DFT results

CHGNet 0.3.0 (machine-learned potential) run on rhombohedral yttrium cobaltite (R3̄c) finished: average volume per atom = 10.7 Å³ per atom